gas-phase dissociative electron attachment e⁻ + Ta(tBu)Cl4 → TaCl4⁻ + tBu by B2GP-PLYP-D3(BJ)//ωB97X-D3(BJ) (remark: not checked against measurements; a ground state's spin is unsure) => thermodynamic threshold energy at 0 K 0.34 eV
gas-phase ion-pair formation e⁻ + GeH2(OMe)2 → GeH2(OMe)⁻ + OCH3⁺ (rearranged) + e⁻ by CCSD(T)//ωB97X-D3(BJ) (remark: not checked against measurements) => thermodynamic threshold energy at 0 K 9.32 eV
the gas-phase ion-pair formation e⁻ + Rh(thd)(CO) → Rh(CO)⁺ + thd⁻ + e⁻, thd: 2,2,6,6-tetramethyl-3,5-heptanedionato by PBE0-D3(BJ)//ωB97X-D3(BJ) (remark: not checked against measurements) => thermodynamic threshold energy at 0 K 8.53 eV
e + NbO(OH)3 → OH + NbO(OH)2+ + 2e (dissociative ionization, gas phase) by B2GP-PLYP-D3(BJ)//ωB97X-D3(BJ) (remark: not checked against measurements) => thermodynamic threshold energy at 0 K 12.68 eV
the gas-phase dissociative electron attachment e⁻ + Ni(EtCp)H → Ni(EtCp)⁻ + H by PBE0-D3(BJ)//ωB97X-D3(BJ) (remark: not checked against measurements; a ground state's spin is unsure) => thermodynamic threshold energy at 0 K 2.15 eV
the gas-phase ion-pair formation e⁻ + BCl2(O2CH) → BCl2⁺ + O2CH⁻ + e⁻ by r²SCAN-D4//ωB97X-D3(BJ) (remark: not checked against measurements) => thermodynamic threshold energy at 0 K 9.38 eV
gas-phase ion-pair formation e⁻ + Rh(acac)(chd) → Rh(acac)⁻ + chd⁺ + e⁻, acac: acetylacetonato, chd: 1,3-cyclohexadiene by PBE0-D3(BJ)//ωB97X-D3(BJ) (remark: not checked against measurements; the double hybrid and the other functionals disagree; a ground state's spin is unsure) => thermodynamic threshold energy at 0 K 10.36 eV
gas-phase ion-pair formation e⁻ + GaCpMe → GaCp⁺ + CH3⁻ + e⁻ by CCSD(T)//ωB97X-D3(BJ) (remark: not checked against measurements) => thermodynamic threshold energy at 0 K 8.45 eV
reaction BOCl2(g) + e⁻ → BCl2⁻(g) + O(g) by B2GP-PLYP-D3(BJ)//ωB97X-D3(BJ) (remark: not checked against measurements) => thermodynamic threshold energy at 0 K 4.47 eV
the gas-phase ion-pair formation e⁻ + VH3 → VH2⁺ (rearranged) + H⁻ + e⁻ by B2GP-PLYP-D3(BJ)//ωB97X-D3(BJ) (remark: not checked against measurements; an electronic state is unsure) => thermodynamic threshold energy at 0 K 8.24 eV
e + Ir(CO)2(NO) → NO + Ir(CO)2+ + 2e (dissociative ionization, gas phase) by B2GP-PLYP-D3(BJ)//ωB97X-D3(BJ) (remark: not checked against measurements; a ground state's spin is unsure) => thermodynamic threshold energy at 0 K 10.81 eV
gas-phase dissociative ionization e⁻ + Al(OEt)2 → Al(OEt)⁺ + OEt + 2 e⁻ by ωB97M-V//ωB97X-D3(BJ) (remark: not checked against measurements; a structure keeps a stray imaginary mode) => thermodynamic threshold energy at 0 K 11.19 eV
F⁺ fragment ion production via e⁻ + Si(CF3)F2 → Si(CF3)F + F⁺ + 2e⁻ in the gas phase by PBE0-D3(BJ)//ωB97X-D3(BJ) (remark: not checked against measurements) => thermodynamic threshold energy at 0 K 22.48 eV
gas-phase ion-pair formation e⁻ + MgCpBr → MgBr⁺ + Cp⁻ + e⁻ by r²SCAN-D4//ωB97X-D3(BJ) (remark: not checked against measurements) => thermodynamic threshold energy at 0 K 9.44 eV
gas-phase dissociative electron attachment e⁻ + TiMeF → TiF + CH3⁻ by CCSD(T)//ωB97X-D3(BJ) (remark: not checked against measurements) => thermodynamic threshold energy at 0 K 2.80 eV
the gas-phase dissociative electron attachment e⁻ + NbCl5(PH3) → NbCl4(PH3) + Cl⁻ by B2GP-PLYP-D3(BJ)//ωB97X-D3(BJ) (remark: not checked against measurements) => thermodynamic threshold energy at 0 K -0.45 eV
gas-phase DEA pathway of ZrF4(AsH3) with ZrF4⁻ as the ionic fragment and AsH3 as the neutral fragment by r²SCAN-D4//ωB97X-D3(BJ) (remark: not checked against measurements) => thermodynamic threshold energy at 0 K -0.30 eV
the gas-phase dissociative ionization e⁻ + WCl5(NHMe2) → WCl4(NHMe2) + Cl⁺ + 2 e⁻ by PBE0-D3(BJ)//ωB97X-D3(BJ) (remark: not checked against measurements) => thermodynamic threshold energy at 0 K 15.72 eV
the gas-phase ion-pair formation e⁻ + Lu(OH)3 → Lu(OH)2⁺ + OH⁻ + e⁻ by ωB97M-V//ωB97X-D3(BJ) (remark: not checked against measurements) => thermodynamic threshold energy at 0 K 9.51 eV
reaction MoF2Cl(g) + e⁻ → MoFCl⁺(g) + F⁻(g) + e⁻ by r²SCAN-D4//ωB97X-D3(BJ) (remark: not checked against measurements) => thermodynamic threshold energy at 0 K 10.74 eV
gas-phase dissociative electron attachment e⁻ + Hf(NHMe)4 → Hf(NHMe)3 + NHMe⁻ by PBE0-D3(BJ)//ωB97X-D3(BJ) (remark: not checked against measurements) => thermodynamic threshold energy at 0 K 3.82 eV
gas-phase ion-pair formation e⁻ + AlMe2(iBu) → AlMe(iBu)⁺ + CH3⁻ + e⁻ by ωB97M-V//ωB97X-D3(BJ) (remark: not checked against measurements) => thermodynamic threshold energy at 0 K 9.21 eV
gas-phase dissociative ionization e⁻ + GeMe2(tBu) → GeMe(tBu)⁺ + CH3 + 2 e⁻ by B2GP-PLYP-D3(BJ)//ωB97X-D3(BJ) (remark: not checked against measurements) => thermodynamic threshold energy at 0 K 9.48 eV
the gas-phase dissociative ionization e⁻ + CH2Br → CH2⁺ + Br + 2 e⁻ by r²SCAN-D4//ωB97X-D3(BJ) (remark: not checked against measurements) => thermodynamic threshold energy at 0 K 14.00 eV
gas-phase dissociative ionization e⁻ + Zr(CH2Ph)Cl3 → Zr(CH2Ph)Cl2 + Cl⁺ + 2 e⁻ by r²SCAN-D4//ωB97X-D3(BJ) (remark: not checked against measurements) => thermodynamic threshold energy at 0 K 17.78 eV
loss of I⁻ from NbI5 on gas-phase electron attachment to leave neutral NbI4 by r²SCAN-D4//ωB97X-D3(BJ) (remark: not checked against measurements) => thermodynamic threshold energy at 0 K -1.55 eV
electron-induced cleavage of a free Zr(SH)2 molecule into neutral Zr(SH), the SH⁺ fragment ion and 2 outgoing electrons by r²SCAN-D4//ωB97X-D3(BJ) (remark: not checked against measurements; a ground state's spin is unsure) => thermodynamic threshold energy at 0 K 14.38 eV
loss of O⁻ from Re(O)H on gas-phase electron attachment to leave neutral ReH by ωB97M-V//ωB97X-D3(BJ) (remark: not checked against measurements; includes a large, rough spin-orbit shift; a ground state's spin is unsure) => thermodynamic threshold energy at 0 K 4.73 eV
gas-phase dissociative electron attachment e⁻ + AlBr3(NCMe) → AlBr2(NCMe)⁻ (as loosely held pieces) + Br, NCMe: acetonitrile by B2GP-PLYP-D3(BJ)//ωB97X-D3(BJ) (remark: not checked against measurements) => thermodynamic threshold energy at 0 K 2.49 eV
gas-phase dissociative ionization e⁻ + In(SiMe3)Cl2 → In(SiMe3)Cl⁺ (rearranged) + Cl + 2 e⁻ by ωB97M-V//ωB97X-D3(BJ) (remark: not checked against measurements) => thermodynamic threshold energy at 0 K 8.91 eV
gas-phase ion-pair formation e⁻ + 1-C6H12 → CH3CH2CHCH2CHCH2⁺ + H⁻ + e⁻, parent molecule: 1-hexene by CCSD(T)//ωB97X-D3(BJ) (remark: not checked against measurements) => thermodynamic threshold energy at 0 K 10.23 eV
gas-phase dissociative electron attachment e⁻ + ZrCpH → ZrH⁻ + Cp by PBE0-D3(BJ)//ωB97X-D3(BJ) (remark: not checked against measurements) => thermodynamic threshold energy at 0 K 4.01 eV